Computed values

the reaction CN* → C* + N* on Al/Co-terminated CoAl(110) precovered with 4.4 N per nm² (0.91 nm² of surface per periodic cell) was studied in harmonic transition-state theory on r2SCAN+rVV10//rev-vdW-DF2 (remark: the same calculation in rev-vdW-DF2 missed its lab check on clean surfaces' barriers; the program warned about an electronic state; the layer rearranges into a higher form than its reference, and a lower one may exist; the surface itself rearranges; the energy of spin polarization is rev-vdW-DF2's; the slab's lower magnetic state isn't used), where its log10 kb (s⁻¹ per site, unit coverages) at 300 °C equals 1.0.
The reaction O(surface) + F2(g) → 2 F(surface) + 1/2 O2(g) on rearranged fluorinated h-La2O3(0001) (with F) with 3.3 nm⁻² of O each swapped for 2 F (simulation cell with a 1.20 nm² cross-section parallel to the surface) was studied in r2SCAN+rVV10 (remark: not checked against measurements; a rebuilt layer, which a real surface needn't reach; the slab may be too thin), where its mean reaction energy between zero coverage and this coverage equals -5.58 eV.
The recoil ejection of SiF from the surface of OH/H-terminated Si(100)-(2×1) (one of each per dimer, all OH on the same side of the row) after replacement of 0.8 OH per nm² by F (COM kick to SiF along the outward normal, 3 Si-Si bonds to slab, group's Si at depth 2.11 Å from topmost atom, A_cell = 1.18 nm², T = 0 K) was studied in r2SCAN molecular dynamics (remark: not checked against measurements), where its estimated final outward KE of escaped SiF following a recoil of 8.701 eV equals 0.35 eV and its estimated final outward KE of escaped SiF following a recoil of 9.253 eV equals 1.05 eV.
Within HISS, the iron–tin complex (Fe(Ga)–Sn(Ga)) in α-GaN (spin magnetic moments of 5 and 4 μB in charge states +1 and 0, respectively, metastable in charge state 0) (remark: such values missed their lab check) is found to have a Franck–Condon relaxation energy in charge state +1 after a vertical transition from charge state 0 of 0.63 eV, a Huang–Rhys S of the final charge state +1 after a vertical transition at the geometry of charge state 0 of 8.6, an effective vibrational energy ħΩ of the charge +1 state along the +1/0 configuration coordinate of 69 meV, a Franck–Condon relaxation energy in charge state 0 after a vertical transition from charge state +1 of 0.60 eV, a Huang–Rhys S of the final charge state 0 after a vertical transition at the geometry of charge state +1 of 8.7 and an effective vibrational energy ħΩ of the charge 0 state along the +1/0 configuration coordinate of 64 meV.
Within rev-vdW-DF2, the band of the symmetric Si-C stretch of CH3 bonded to Si (mixed with the symmetric Si-N stretch of NH bonded to two Si; 2 modes per cell) at the reacting site after the step N-H* + SiMe3(NMe2) → N-SiMe2(NMe2)* + CH4 on β-Si3N4(0001) with 6.0 NH2 and 6.0 NH per nm² (1.5 nm² cell) (remark: such values missed their lab check in r2SCAN+rVV10; the product may have lower forms) is found to have an intensity-weighted harmonic frequency ΣI_iω_i/ΣI_i of 673 1/cm.
A Ga atom (neighbours O at 1.81, 1.82, 1.89 and 2.05 Å; nearest metal Zn at 2.81 Å; 2.94 Å from the defect) at an O vacancy (charge +2; the missing O was bonded to 2 Ga and 1 Zn; nearest metals Zn at 2.4 Å, Ga at 2.5 Å, Ga at 2.8 Å, Ga at 2.9 Å and Zn at 3.3 Å) in amorphous Ga-Zn oxide (Ga:Zn = 2:1) was studied in DFT-r2SCAN (remark: such values missed their lab check; a learned potential made the glass), where its gallium-71 quadrupolar coupling C_Q equals 33.8 MHz and its quadrupole asymmetry parameter η equals 0.66.
SiGe:Mg (F-43m, [Mg] = 1.5×10²¹ cm⁻³, 6.25% of the Ge sublattice) (ordered alloy host at its undoped r2SCAN lattice constants, with a periodic neutral impurity array) was studied in DFT-r2SCAN (remark: not checked against measurements), where its mean linear strain ε_lin if the fixed-cell constraint were released equals 0.507 %, its linear lattice strain per unit dopant concentration equals 3.46 Å^3 and its calculated lattice-strain contribution to the doping-induced band gap change equals 0.023 eV.
Cobalt incorporated on the antimony sublattice in rhombohedral Sb2Te3 (atoms exchanged with reservoirs of the pure elements) was studied in rev-vdW-DF2 with HSE06 band edges (remark: an unsure finite-size correction; not checked against measurements), where its ΔHf (EF = E_VBM + Eg/2) equals 0.86 eV and its most stable charge state with the Fermi level at midgap equals 0.00 e.
An added N atom (bonded to 2 H at 1.01 Å and 1 C at 1.30 Å; 0.5 Å into the amorphous SiO2 from the interface at the Si face (0001) of 4H-SiC) at a regular C-C bond with added NH (charge +1; spin moment 1 μB; 0.1 Å into the 4H-SiC from the interface at the Si face (0001) of 4H-SiC) in a stack of SiO2 on the polar faces of 4H-SiC (model 4) was studied in HSE06 ΔSCF (remark: atoms' shifts narrowly missed their lab check; one small model of the interface; the mean of any spin-split line; a bond of the stack has broken; the named bond stays whole, and another breaks), where its N 1s XPS peak position in binding energy (4H-SiC VBM at zero, calibrated to one measured peak) equals 398.90 eV.
zirconium on the silicon site near the interface of o-Hf0.5Zr0.5O2(100) on a-SiO2 (a-SiO2 side, 1.1 Å from interface 1, site with 4 O nearest neighbors) was studied in HISS (remark: one site in one model; shallow levels aren't counted), where its favoured charge state with the Fermi level at the valence band edge of orthorhombic Hf0.5Zr0.5O2 equals 2 e and its favoured charge state with the Fermi level at the conduction band edge of orthorhombic Hf0.5Zr0.5O2 equals -1 e.
an excess sulfur atom in a-TaN (in one cell, at the most stable site, with nearby atoms Ta 2.45, Ta 2.50, Ta 2.55, Ta 2.61, N 2.67, Ta 2.69, N 2.73, Ta 3.06 Å away, without zero-point energy) was studied in DFT-r2SCAN (remark: not checked against measurements; a most stable site has a host atom moved to another place, and a lower one may have been missed; a learned potential made the glass), where its dissolution energy per atom from gaseous triplet S2 at the most stable site equals -1.82 eV.
Within PW6B95-D3(BJ)//ωB97X-D3(BJ), the reactant complex of the gas-phase oxidative addition Ir(hfac)(CO) + SiH2Cl2 → IrH(SiHCl2)(hfac)(CO) (singlet; hfac: hexafluoroacetylacetonate) (remark: not checked against measurements) is found to have a H(298 K) − ΣH(free reactants, 298 K) of -128.6 kJ/mol.
Within RPBE, NbN (space group Fm-3m) (sheared along [001] on (110), cell otherwise free to relax) (remark: not checked against measurements; in r2SCAN the structure is unstable, or nearly so, even before it's strained; another distortion may set in much earlier; earlier instabilities weren't tested) is found to have an engineering shear strain γm corresponding to the stress maximum of 46.1 %.
MgZnO2:In (space group Pmc2₁) with In substituting 6.25% of Mg, [In_Mg] = 1.3×10²¹ cm⁻³ (neutral dopants arranged periodically in an ordered alloy, fixed undoped r2SCAN cell, without spin-orbit interaction) was studied in TASK on r2SCAN geometries (remark: the same calculation in HSE06 missed its lab check; the mass is rough, as the band is strongly mixed), where its optical effective mass of electrons m*_opt equals 0.577 mₑ and its plasma energy Ep without background dielectric screening equals 1.78 eV.
Within PBEsol at r2SCAN's lattice, the boron–oxygen complex (B(Ga)–O(As)) in cubic GaAs (charge +1, Cs symmetry, local vibrational mode: the 3rd highest of 4) (remark: the structure may be metastable in r2SCAN) is found to have a harmonic frequency calculated in the 64-atom host supercell with one k-point of 443 1/cm.
Within HSE06 ΔSCF on r2SCAN geometries, a Ga atom (with a share of the trapped electrons; neighbours O at 1.90, 1.91 and 1.93 Å; nearest metal Zn at 2.60 Å; 5.35 Å from the defect) at interstitial H (charge -1; as a hydroxyl; nearest metals Zn at 2.5 Å, Zn at 2.6 Å, Ga at 2.7 Å, Zn at 2.7 Å and Ga at 2.7 Å) in amorphous gallium zinc oxide with an atomic Ga:Zn ratio of 1:2 (remark: not checked against measurements; a learned potential made the glass; metals trap two of the electrons, and in HSE06 such forms are almost never as stable as charge +1; includes a lasting rearrangement of the glass; without the cell's charged background, about 0.2 eV higher per unit of positive charge) is found to have a Ga 2p core-level shift (CLS) from the mean Ga binding energy in the pristine film of -0.57 eV.